DFT results

triclinic HfGeSi4N8 (space group P1) was studied in GLLB-SC, where its electron effective mass equals 0.51 mₑ. Within LDA, a 2D form of β-PbO (1L) is found to have an electron effective mass of 0.37 mₑ. Within GGA-PBE, Na3LiH4 (space group Pm-3m) is found to have an electron effective mass of 0.64 mₑ. Within PBE+D3(BJ), rhombohedral BiSbSe2Te (space group R3m) is found to have an electron effective mass of 0.12 mₑ.